First-principles data

formula & symmetry & method & remark & result \\
\hline
BaLi4Sb2 & R-3m, no. 166 & DFT (PBEsol) & - & mh* (harmonic average over directions) 0.319 m_0; polycrystalline shear modulus in the Voigt-Reuss-Hill approximation 24.30 GPa; Young's modulus (Voigt–Reuss–Hill average) 57.82 GPa; elastic stiffness coefficient c11 73.43 GPa; elastic stiffness coefficient c12 13.05 GPa \\
AsSeBr & P21/m & r2SCAN+D3(BJ)-ATM & - & mh* (harmonic average over directions) 1.121 m_0 \\
AgHg2GaTe4 & I-42m & HSE06 hybrid DFT & - & mh* (harmonic average over directions) 0.147 m_0 \\
LiTlI2 & Cmcm & DFT-LDA & - & mh* (harmonic average over directions) 0.446 m_0 \\
BaCl6Si & Fm-3m, no. 225 & AM05 & doubtful & mh* (harmonic average over directions) 3.087 m_0 \\
KRb3Se4Zn2 & Cm, no. 8 & r2SCAN+D3(BJ) & doubtful & mh* (harmonic average over directions) 1.678 m_0 \\
Br2IInSn & C2/m, no. 12 & DFT (PBEsol) & - & mh* (harmonic average over directions) 0.529 m_0; polycrystalline shear modulus in the Voigt-Reuss-Hill approximation 5.41 GPa; Young's modulus (Voigt–Reuss–Hill average) 14.07 GPa; highest Γ-point phonon frequency of the simulation cell 154.7 cm-1; mixing enthalpy with respect to C2/m InSnI3 and C2/m InSnBr3 2.683 meV atom⁻¹; Hill-averaged Poisson ratio 0.301 \\
AlGeP & R3m, no. 160 & r2SCAN meta-GGA & - & mh* (harmonic average over directions) 0.191 m_0 \\
Cs3I5In2 & C2/m, no. 12 & r2SCAN meta-GGA & - & mh* (harmonic average over directions) 2.035 m_0 \\
BeMg3N2O & P4/mmm, no. 123 & DFT (PBEsol) & doubtful & mh* (harmonic average over directions) 1.199 m_0 \\
NaCdAs & F-43m & HSEsol & doubtful: the gap is so narrow that the bands may be inverted & mh* (harmonic average over directions) 0.053 m_0 \\
Cu2F6Ti & P-31m, no. 162 & TASK & doubtful & mh* (harmonic average over directions) 7.611 m_0 \\
CdMg2SSe3Zn & Amm2, no. 38 & OFR2 & - & mh* (harmonic average over directions) 0.418 m_0; mixing enthalpy with respect to Amm2 Mg2CdZnSe4 and Amm2 Mg2CdZnS4 -3.960 meV atom⁻¹ \\
Au3Te4V & P-43m, no. 215 & LAK & - & mh* (harmonic average over directions) 0.294 m_0 \\
Cd2InLiTe4 & I-42m, no. 121 & r2SCAN meta-GGA & - & mh* (harmonic average over directions) 0.310 m_0 \\
CdI6Pb2 & C2/m, no. 12 & rVV10 & - & mh* (harmonic average over directions) 0.815 m_0; polycrystalline shear modulus in the Voigt-Reuss-Hill approximation 6.91 GPa; Young's modulus (Voigt–Reuss–Hill average) 18.27 GPa; Hill-averaged Poisson ratio 0.322 \\